First-principles data

1. Au2In2CuSb in R3m: r2SCAN+SOC electronic density of states near the Fermi level (within about 0.2 eV) 0.351 states/eV per atom